First-principles data

In experiments on KTeF5 (Pbcm), the density is 3.547 g/cm³ (single crystal, 298 K, X-ray density). According to r2SCAN+rVV10, potassium pentafluorotellurate(IV) [Pbcm] has a density of 3.78 g/cm³, an energy above competing phases of -36 meV/atom and a cohesive energy of 3.73 eV/atom.
As measured, Rh2Si (Pnma) has a density of 9.9 g/cm³ (α-Co2Si type). According to r2SCAN+rVV10, Rh2Si [Pnma] has a density of 9.95 g/cm³, an energy above competing phases of -42 meV/atom, a cohesive energy of 6.24 eV/atom and a states at Fermi level of 0.73 per eV per atom.
At the DFT (r2SCAN) level, Sc6CP2 [P21/c] shows a density of 3.40 g/cm³, an energy above competing phases of -5 meV/atom, a cohesive energy of 5.27 eV/atom and a states at Fermi level of 0.52 per eV per atom.
At the DFT (r2SCAN) level, CaYZn4 [Imm2] shows a density of 5.37 g/cm³, an energy above competing phases of 5 meV/atom, a cohesive energy of 2.40 eV/atom and a states at Fermi level of 0.55 per eV per atom.
According to r2SCAN+rVV10, Cd2CuGaTe4 [I-42m] has a density of 5.90 g/cm³, an energy above competing phases of 24 meV/atom and a cohesive energy of 2.87 eV/atom.
According to r2SCAN+rVV10, Ba3SSe2 [P-3m1] has a density of 4.77 g/cm³, an energy above competing phases of 4 meV/atom and a cohesive energy of 4.94 eV/atom.
In experiments on LiGaSe2 (Pna21), the density is 4.24 g/cm³ (single crystal, calculated from X-ray cell). According to DFT (r2SCAN), lithium gallium diselenide [Pna21] has a density of 4.15 g/cm³, an energy above competing phases of -81 meV/atom and a cohesive energy of 3.42 eV/atom.
According to DFT (r2SCAN), AsMnPd2 [Fm-3m] has a density of 9.30 g/cm³, an energy above competing phases of 105 meV/atom, a cohesive energy of 3.93 eV/atom and a states at Fermi level of 0.39 per eV per atom.
At the r2SCAN+rVV10 level, LuPPd [Pnma] shows a density of 10.30 g/cm³, an energy above competing phases of -15 meV/atom, a cohesive energy of 5.56 eV/atom and a states at Fermi level of 0.03 per eV per atom.
At the DFT (r2SCAN) level, N5Ta4 [I4/m] shows a density of 13.12 g/cm³, an energy above competing phases of 50 meV/atom, a cohesive energy of 7.43 eV/atom and a states at Fermi level of 0.16 per eV per atom.
At the hybrid DFT (HSE06) level, LaCuAsO [P4/nmm] shows a density of 6.75 g/cm³ and an energy above competing phases of 17 meV/atom.
According to DFT (r2SCAN), O7Pb3Ti2 [Cmc21] has a density of 8.23 g/cm³, an energy above competing phases of 44 meV/atom and a cohesive energy of 5.43 eV/atom.
At the DFT (r2SCAN) level, B18Ba2Sr [P4/mmm] shows a density of 4.04 g/cm³, an energy above competing phases of 2 meV/atom and a cohesive energy of 6.10 eV/atom.
At the r2SCAN+rVV10 level, HgNa2S2 [P21/c] shows a density of 4.30 g/cm³, an energy above competing phases of 22 meV/atom and a cohesive energy of 2.73 eV/atom.
According to DFT (r2SCAN), BaMg2O3 [P-3m1] has a density of 5.09 g/cm³, an energy above competing phases of 331 meV/atom and a cohesive energy of 4.90 eV/atom.
According to r2SCAN+U, O7Rb2Tl2V2 [P-3m1] has a density of 5.40 g/cm³ and an energy above competing phases of -28 meV/atom.